At the rSCAN level, YHBr2 (space group P63/mmc) shows a calculated lowest direct band-gap energy E_dir of 4.121 eV.
At the r²SCAN level, TlInSeCl6 (space group I-4, no. 82) shows a calculated band gap of 2.32 eV.
At the r²SCAN level, CsBi2F7 (space group Cmmm) shows a volume per atom of 19.6 Å³ per atom.
According to PBEsol, chalcopyrite MgSiAs2 has a volume per atom of 23.4 Å³ per atom.
At the r²SCAN+D4 level, InGa2AlP4 (space group I-4) shows a max. Γ phonon freq. (computed cell) of 429.2 cm-1 and an energy of mixing ΔE_mix (reference states: In3AlP4 and Ga3AlP4, both in space group I-42m) of 10.23 meV per atom.
At the PBE0 level, tin lead oxide (SnPb2O4) (space group P1, no. 1) (biaxially strained by +1.5% in the (001) plane) shows a calculated band gap of 3.48 eV.
At the HSEsol level, tin germanide (SnGe5) (space group Imm2, no. 44) (biaxially strained by +4.5% in the (010) plane) shows a volume per atom of 25.9 Å³ per atom.
At the LDA level, IrCuAl4 intermetallic (space group R-3m, no. 166) shows a calculated band gap of 0.00 eV.
According to optB86b-vdW, ZrSi2-type HfGe2 (uniaxial strain ε = -2% along [001]) has an electronic density of states near the Fermi level (within about 0.2 eV) of 0.293 states/eV per atom.
At the HSE06 level, V2Ta intermetallic (space group P-3m1, no. 164) shows a calculated band gap of 0.00 eV. Experimentally, V2Ta (C-15, Fd-3m) has a band gap of 0 eV (a metal, no gap).
According to LDA, TiNbSi3C5 (space group P3m1) has a formation energy from the elements of 0.00 eV atom⁻¹.
At the PBEsol level, indium aluminum gallium nitride (In2AlGa3N6) (space group P1, no. 1) shows a volume per atom of 12.4 Å³ per atom.
At the HSE06 level, CaScLi2Ga2 intermetallic (space group P-3m1, no. 164) shows a C33 of 76.82 GPa, a C44 of 20.90 GPa, a polycrystalline Poisson's ratio ν (Hill average) of 0.211, an aggregate compressional wave velocity V_P of 5.052 km/s, a speed of sound (shear waves, polycrystal) of 3.057 km/s and a Debye temperature derived from elastic moduli of 365.1 K.
At the BEEF-vdW level, Sr2AlNbO6 (space group I4/m) (-1.2% uniaxial strain along [110]) (remark: doubtful) shows a strain energy of 1.336 meV per atom and a stress along the uniaxial loading direction (positive for tension) of -2.786 GPa.
At the AFQMC level, Sr2AsBr (space group C2/m) shows a cohesive energy per atom of 3.702 eV atom⁻¹.
According to r²SCAN+SOC, PdCu4Sb (space group F-43m) (+2.25% shear strain between [001] and [110]) has an electronic density of states near the Fermi level (within about 0.2 eV) of 0.388 states/eV per atom, a strain energy of 0.971 meV per atom and a shear stress of 1.017 GPa.